crystal  symmetry  functional  net magnetic moment μ [μB/atom]
Rb2TcI2Br4  C2/m, No. 12  r²SCAN+rVV10  0.00
pentlandite-type Co8RuS8  -  DFT (r2SCAN)  0.00
Li4NiTaO6  C2  r²SCAN+U  0.00
HfMoO4  C2/m, No. 12  r²SCAN+U  0.00